Simulation summary

compound; space group; functional; remark; theoretical bandgap energy [eV]
cubic O3 Si1 Yb1; No. 221; HSE06; -; 1.55
monoclinic Dy1 N4 Tb2 Y1; No. 10; r2SCAN; 4f levels left out; 0.39